Formula; Symmetry; Case; Method; Remark; ⁹¹Zr quadrupole coupling constant C_Q [MHz]
monoclinic zirconium dioxide; P21/c; complex of tantalum replacing zirconium and aluminum replacing zirconium, charge -1, spin 1/2, about C1 symmetry, nucleus: Zr with 7 O at 2.06 to 2.34 Å, 3.24 Å from the atom with the most spin; DD-PBE0 on HSE06 geometries; not checked against measurements; 23.7